Computed values

a-InGaZnO₄ at a low density of 4.75 g/cm³, In atom (neighbours O at 2.05, 2.12 and 2.15 Å; nearest metal Zn at 3.04 Å; 3.51 Å from the defect) with the most spin in its sphere at an O vacancy holding one H (charge 0; as H on metal; the missing O was bonded to 1 Ga and 2 Zn; nearest metals Ga at 1.7 Å, Zn at 2.8 Å, Zn at 2.8 Å, In at 3.0 Å and In at 3.6 Å) | LAK on r²SCAN geometries (remark: a learned potential made the glass; this form is never the stable one in HSE06) | s-channel spin population in the atom's projector augmented-wave sphere 0.219 electrons | α minus β p-electron population in the atom's PAW sphere 0.106 electrons | l = 2 spin population in the atom's PAW augmentation sphere -0.012 electrons
gaseous ScCl2(OSiMe3), name: dichloro(trimethylsiloxo)scandium | binary-encounter-Bethe (BEB) theory on Hartree-Fock orbitals with an ωB97M-V threshold (remark: not checked against measurements) | total ionization cross section at an incident electron energy of 12 eV 0.379 Å² | total ionization cross section at an incident electron energy of 15 eV 2.40 Å² | total ionization cross section at an incident electron energy of 20 eV 7.75 Å² | total ionization cross section at an incident electron energy of 30 eV 15.0 Å² | total ionization cross section at an incident electron energy of 50 eV 20.8 Å² | total ionization cross section at an incident electron energy of 70 eV 22.1 Å²
bare hexagonal La₂O₃(0001), ordered monolayer of the alcohol C10H5F17O (R-OH → RO* + H*, R = 1H,1H,2H,2H-perfluorodecyl, H* on a surface anion) | rev-vdW-DF2 (remark: this kind of calculation missed its lab check; at one density or more, includes a rearrangement of the surface) | surface coverage that minimizes the energy per molecule (out of 2.49, 2.99 and 3.74) 2.99 molecules/nm²
monoclinic ZrO₂, Pd_Zr center, net spin 1 μB at charge -1 and 0 μB at charge -2, in a metastable form at charge -1 | DD-r²SCAN | mass-weighted displacement ΔQ between charge states -1 and -2 4.66 amu^½ Å | max. atomic displacement, -1/-2 0.38 Å